DFT results

We ran AM05 on BInN4Sc2 in Pm and found that its hole mass (harmonic mean over directions) is 0.717 m_e.